First-principles data

Al₃NiCoIr in P4mm; LDA (VWN); density of states N(E) averaged over approximately EF ± 0.2 eV: 0.540 states/eV per atom; degree of spin polarisation around EF: 3.93 %; maximum local spin moment: 0.157 Bohr magnetons
Al₃GaEu in I-4m2; DFT (PBEsol) (remark: doubtful); density of states N(E) averaged over approximately EF ± 0.2 eV: 0.365 states/eV per atom; degree of spin polarisation around EF: 33.84 %
Ti₂CN in R-3m, +1% biaxial strain in the (0001) plane; DFT (PBEsol); density of states N(E) averaged over approximately EF ± 0.2 eV: 0.324 states/eV per atom; ⟨vF⟩: 6.046 10⁵ m/s; E_strain: 3.462 meV per atom; mean biaxial stress (tension positive): 5.967 GPa
rock-salt lanthanum antimonide in Fm-3m, at 2 GPa; LDA (VWN); density of states N(E) averaged over approximately EF ± 0.2 eV: 0.148 states/eV per atom
SnHfSe₄ in Cmmm; DFT-LDA; density of states N(E) averaged over approximately EF ± 0.2 eV: 0.235 states/eV per atom
ScZr2C3 in I4/mmm; BLYP; density of states N(E) averaged over approximately EF ± 0.2 eV: 0.362 states/eV per atom
GeSb₂S₄, atomically thin sheet, on the lattice of GeSb2Se4; DFT (r2SCAN) (remark: doubtful); density of states N(E) averaged over approximately EF ± 0.2 eV: 0.099 states/eV per atom
ScC₂ in P6/mmm; DFT (PBE); density of states N(E) averaged over approximately EF ± 0.2 eV: 0.346 states/eV per atom; ⟨vF⟩: 6.380 10⁵ m/s
GaZn₃Ni₃Sb in Amm2; DFT (PBE); density of states N(E) averaged over approximately EF ± 0.2 eV: 0.412 states/eV per atom
Sr2Sn2Se3Te3 in Cm; DFT (PBEsol); density of states N(E) averaged over approximately EF ± 0.2 eV: 0.186 states/eV per atom
AgPt2YO4 in Immm, on the lattice of AgPt2BiO4; DFT (PBEsol); density of states N(E) averaged over approximately EF ± 0.2 eV: 0.804 states/eV per atom
SiC (silicon carbide) in P-6m2; DFT (PBE); density of states N(E) averaged over approximately EF ± 0.2 eV: 0.288 states/eV per atom; ⟨vF⟩: 10.81 10⁵ m/s; relative energy vs. the Cm polymorph: 574.5 meV per atom